Within r²SCAN+rVV10, Hf_Mo point defect in suspended monolayer 2H-MoS₂ is found to have a q at EF = E_VBM + Eg/2 of -1 e.
Se_W in freestanding 1L WSe₂ (2H phase, biaxial strain ε = +4%) was studied in hybrid DFT (HSE06), where its q at EF = E_VBM + Eg/2 equals 0.00 e, its upper limit of the stable charge-state range equals 1 e and its stable charge state, min. equals -1 e.
In_ad on free-standing ML 2H-MoSe₂ was studied in hybrid DFT (HSE06), where its q at EF = E_VBM + Eg/2 equals 1 e, its upper limit of the stable charge-state range equals 1 e and its stable charge state, min. equals 0.00 e.
interstitial S inside the layer in free-standing monolayer WS2 (2H) under 4% biaxial tension was studied in rev-vdW-DF2, where its q at EF = E_VBM + Eg/2 equals 0.00 e.
Within r²SCAN+rVV10, Hf-site Co in free-standing 1T-HfS₂ single layer is found to have a q at EF = E_VBM + Eg/2 of -1 e.
H adsorbed on free-standing single-layer h-BN was studied in hybrid DFT (HSE06), where its q at EF = E_VBM + Eg/2 equals 0.00 e, its upper limit of the stable charge-state range equals 1 e and its stable charge state, min. equals -1 e.
In adatom on freestanding monolayer 1T-SnS₂ was studied in hybrid DFT (HSE06), where its q at EF = E_VBM + Eg/2 equals 1 e, its upper limit of the stable charge-state range equals 1 e and its stable charge state, min. equals 0.00 e.
Au_ad on free-standing ML β-Sb was studied in r²SCAN+rVV10, where its q at EF = E_VBM + Eg/2 equals 0.00 e.
Within rev-vdW-DF2, O2 on S's site in free-standing monolayer 1T-ZrS2 is found to have a q at EF = E_VBM + Eg/2 of 0.00 e.
Within hybrid DFT (HSE06), intralayer interstitial C in free-standing monolayer MoTe₂ (2H phase) is found to have a q at EF = E_VBM + Eg/2 of 0.00 e, an upper limit of the stable charge-state range of 1 e and a stable charge state, min. of 0.00 e.
Se adatom on freestanding monolayer 1T-ZrSe₂ was studied in dielectric-dependent range-separated hybrid r²SCAN, where its q at EF = E_VBM + Eg/2 equals 0.00 e, its upper limit of the stable charge-state range equals 2 e and its stable charge state, min. equals -2 e.
Ga-substitutional Sn in freestanding ML GaS was studied in hybrid DFT (HSE06), where its q at EF = E_VBM + Eg/2 equals 1 e, its upper limit of the stable charge-state range equals 1 e and its stable charge state, min. equals -1 e.
Within rev-vdW-DF2, NH on P's site in free-standing monolayer phosphorene is found to have a q at EF = E_VBM + Eg/2 of 0.00 e.